DFT results

compound	symmetry	system	functional	remark	¹⁸¹Ta hyperfine matrix eigenvalue with the smallest absolute value [MHz]	¹⁸¹Ta principal hyperfine constant of second-largest magnitude [MHz]	¹⁸¹Ta hyperfine tensor principal value of largest magnitude [MHz]
monoclinic ZrO2	-	La–Ta defect pair (La_Zr–Ta_Zr), charge +1, spin 1/2, about C1 symmetry, nucleus: Ta with 7 O at 1.90 to 2.33 Å, part of the defect, 2.12 Å from the atom with the most spin	HSE06	transition-metal guests' couplings missed their lab check; a lower, rearranged state exists; the PAW potential made test molecules' isotropic parts too large; the isotropic part lacks core polarization; in a test radical the isotropic part was over 25% off the all-electron value	-64.3	-70.0	-75.4
HfO2	Pca21	Ta on Hf's site next to Zr on Hf's site, charge -1, spin 1, about C1 symmetry, nucleus: Ta with 7 O at 2.12 to 2.30 Å, part of the defect and with the most spin	HSE06	transition-metal guests' couplings missed their lab check; much of the isotropic part may be the PAW potential's error; the PAW potential made test molecules' isotropic parts too large; the electron may be partly the host's own; the orbital term is left out, and may be large; the isotropic part lacks core polarization; in a test radical the isotropic part was over 25% off the all-electron value	-415	-456	-467